Computed values

According to r²SCAN+rVV10, silver manganese tin telluride (Ag2MnSnTe4) in I-42m, no. 121 has a mean phonon frequency of 107 cm-1, a Debye temperature of the mean phonon frequency of 205 K, a widest phonon gap of 22 cm-1, a zero point energy of 19.9 meV/atom and an isochoric specific heat at 298 K of 0.216 J/(g K).
According to r²SCAN+rVV10, ZrSe3 in P21/m has a mean phonon frequency (Zr) of 181 cm-1 and a mean phonon frequency (Se) of 147 cm-1.